tetragonal FeBeGe [I4mm]
functional: DFT (r2SCAN)
G-modulus: 145 GPa
Young modulus: 346 GPa

monoclinic Ga7GeAs3S4 [Pm]
functional: hybrid DFT (HSE06)
calculated smallest direct band-gap energy E_g,dir: 1.46 eV

rhombohedral Ca2Mg6SnP6 [R-3]
functional: DFT (r2SCAN)
hole effective mass in the heaviest direction: 1.28 m₀
separation ΔE between the top valence band and the next lower band at the hole band edge: 0.46 eV
smallest energy separation to the next band among states near the valence band maximum: 0.26 eV
energy separation between the VBM and the opposite-spin valence band edge: 0.00 eV

rhombohedral Rb3Mo2N5 [R-3c]
functional: hybrid DFT (HSE06)
calculated smallest direct band-gap energy E_g,dir: 2.18 eV
mass per unit volume: 3.94 g/cm³